Computed values

## Cr₅KSe₈ (space group C2/m, No. 12)
r2SCAN+rVV10 results
largest spin moment on one atom: 3.067 μB